Calculated properties

## cubic ZnS, P(S), charge +3, atom: S with 1 P at 2.17 Å and 3 Zn at 2.31 to 2.53 Å, 2.2 Å from the defect
r2SCAN results
ground-state Bader charge of S: -0.79 e
Bader charge difference Δq of S (defective minus pristine crystal): 0.15 e